DFT results

Crystal; System; Functional; Remark; Length of the hop over the barrier [Å]; Largest net move of an atom of the glass in the hop over the barrier [Å]; Barrier of that single hop from its shallower side (at coarser settings) [eV]; Barrier of that single hop from its deeper side (at coarser settings) [eV]
Nb2O5 in the amorphous state; one N2 molecule, at one cell's bottleneck, in a ring of 6 Nb and 6 O atoms, centred 2.14 Å from the nearest atom of the undisturbed glass, closest contact N to O 2.55 Å; r2SCAN+rVV10; "a learned potential made the glass; bonds of the glass change"; 7.0; 0.6; 0.84; 1.17
LaAlO3 in the amorphous state; one Ne atom, at one cell's bottleneck, in a ring of 2 Al, 2 La and 4 O atoms, centred 1.35 Å from the nearest atom of the undisturbed glass, closest contact Ne to O 2.32 Å; r2SCAN+rVV10; "a learned potential made the glass; bonds of the glass change; the top is approximate, as no saddle converged"; 3.8; 0.3; 1.03; 1.63